First-principles data

With DD-PBE0 on HSE06 geometries, we obtain for Ag on Si's site in 4H-SiC (P63mc) (4H polytype, charge +1, spin 1, on the hexagonal site of Si, about C1 symmetry, nucleus: Si with 4 C at 1.85 to 1.89 Å, 1.85 Å from the atom with the most spin) (remark: the isotropic part lacks core polarization) an isotropic ²⁹Si hyperfine coupling a of 10.0 MHz and an axial ²⁹Si hyperfine coupling b (A∥ = a + 2b) of -0.31 MHz.